DFT results

At the PBEsol+SOC level, monoclinic MgMn₃SeTe₃ (space group C2) shows a largest spin moment on one atom of 4.108 μB and a largest orbital moment on one atom, in size of 0.034 μB.